| Crystal | Space group | System | Method | Remark | Result |
|---|---|---|---|---|---|
| SrBiAs | Cmcm | neutral As-on-Bi antisite, 30-site supercell, all Δμ = 0 relative to the elemental phases | rVV10 | doubtful: it includes the strain energy of another functional's geometry | formation energy E_f -0.16 eV |
| SrCuMnGe₂ | I4̄m2 | - | HSE06 | - | mean density of states in a window of roughly ±0.2 eV centred on EF 0.163 states/eV per atom; spin polarization near EF 61.10 %; maximum local spin moment 4.020 Bohr magnetons |
| Ag₅F₆ | C2/m | neutral Ag monovacancy (site 2 of 3), Ag-rich case, periodic cell with 33 atoms | SOGGA | doubtful: it includes the strain energy of another functional's geometry | formation energy E_f 0.17 eV |
| Nb₃Mo₅ | Im3̄m | - | LDA (VWN) | - | calculated bandgap 0.00 eV |
| Au3Ag7Sn | P3m1 | neutral Ag vacancy (next to 7 Ag, 2 Au and 2 Sn), 33-atom cell, from the pure elements | optB88-vdW | doubtful: it includes the strain energy of another functional's geometry | formation energy E_f 0.18 eV |
| Ir3RhAl12 | Imm2 | - | PBEsol | - | mean density of states in a window of roughly ±0.4 eV centred on EF 0.228 states/eV per atom; mixing enthalpy with respect to P63/mmc IrAl₃ and P63/mmc RhAl₃ 1.904 meV per atom |
| TaFeB | P31m | P substitutional on B (6-fold site), sublattice concentration 1/9 | PBEsol | - | substitution energy E_sub -0.51 eV |
| Mn₂Fe₃Co₂ | C2/m | (110) surface plane, 3.8-Å-thick slab | PBEsol | - | magnetic moment 1.52 Bohr magnetons per atom |
| La₂Au₄AgGa₃ | C222 | Sn substitutional on Ga (4-fold site), sublattice concentration 1/9 | r2SCAN | - | substitution energy E_sub -0.22 eV |
| fluorite-type PtIn₂ | - | Ga substitutional on In, sublattice concentration 1/16 | r2SCAN+SOC | - | mean density of states in a window of roughly ±0.4 eV centred on EF 0.408 states/eV per atom |
| Pu₂Pt₂In | P4/mbm | Sn substitutional on In, sublattice concentration 1/6 | rVV10 | not the ground state | mean density of states in a window of roughly ±0.4 eV centred on EF 2.421 states/eV per atom; spin polarization near EF 76.27 %; total spin magnetic moment of the cell 62.86 Bohr magnetons; maximum local spin moment 4.823 Bohr magnetons |
| ScFeCo2C | P4/mmm | - | r2SCAN | - | C44 41.84 GPa; maximum local spin moment 1.108 Bohr magnetons |